DFT results

Crystal; Space group; Theory; Result
TaPd12In3; P4/mmm, tetragonal; r2SCAN meta-GGA; formation energy -0.52 eV/atom
Sr5BeNb36O96; Pm; Slack's formula on r²SCAN's elastic constants; lattice thermal conductivity at 300 K by Slack's formula 1.9 W/(m K)
YGa; Cmcm, orthorhombic; r2SCAN meta-GGA; "density 5.51 g/cm³; energy above competing phases -34 meV/atom; cohesive energy 4.24 eV/atom; states at Fermi level 0.53 per eV per atom"
GdNi3ZnB; P6/mmm, hexagonal; r2SCAN meta-GGA; "shear modulus 70 GPa; Young's modulus 182 GPa"